DFT results

harmonic transition-state theory on optB88-vdW//rev-vdW-DF2 run on bond scission of adsorbed Mo(CH2CHCHCH2) that gives Mo(CH2CHCHCH)* and H* on molybdenum (110) (remark: the same calculation in rev-vdW-DF2 missed its lab check on barriers) finished: base-10 logarithm of the forward reaction rate constant in s⁻¹ at 200 °C = 6.8, base-10 logarithm of the forward reaction rate constant in s⁻¹ at 300 °C = 8.0, base-10 logarithm of the forward reaction rate constant in s⁻¹ at 400 °C = 8.8, base-10 logarithm of the per-site reverse rate constant in s⁻¹ at 300 °C and unit coverages = 4.0
harmonic transition-state theory on rev-vdW-DF2 run on bond scission of adsorbed OSiO that gives SiO* and O* on ruthenium (0001) (remark: this method missed its lab check on barriers) finished: base-10 logarithm of the forward reaction rate constant in s⁻¹ at 200 °C = 6.0, base-10 logarithm of the forward reaction rate constant in s⁻¹ at 300 °C = 7.3, base-10 logarithm of the forward reaction rate constant in s⁻¹ at 400 °C = 8.3, base-10 logarithm of the per-site reverse rate constant in s⁻¹ at 300 °C and unit coverages = 5.6